Simulation summary

According to HSE, monoclinic BaSnNb2O8 (C2/m, no. 12) has a theoretical band-gap energy of 5.9 eV.

According to PBEsol+DMFT, a (100)-oriented tetragonal ScFe4As2 surface (P42/mnm, no. 136) (film thickness 3.5 Å) has a theoretical band-gap energy of 0.0 eV.

According to HSE, a (100)-oriented orthorhombic La3Al2Sn2 surface (Immm, no. 71) (film thickness 8.8 Å) has a theoretical band-gap energy of 0.0 eV.

At the LDA level, tetragonal BaLaF5 (P4/mmm, no. 123) shows a theoretical band-gap energy of 5.5 eV.

At the HSEsol level, hexagonal ScV2B6 (P6/mmm, no. 191) shows a theoretical band-gap energy of 0.0 eV.

According to HSE, a (010)-oriented monoclinic Mg2PdAu6 surface (C2/m, no. 12) (film thickness 7.9 Å) has a theoretical band-gap energy of 0.0 eV.

At the HSE level, a (001) surface slab of Zr3Au2Zn4 (film thickness ca. 14 Å, Miller–Bravais indices {10-11} in the underlying hexagonal lattice) shows a theoretical band-gap energy of 0.0 eV.

At the r²SCAN level, a (110)-oriented orthorhombic Li2SiO3 surface (Cmc21, no. 36) (film thickness 9.3 Å) shows a theoretical band-gap energy of 4.9 eV.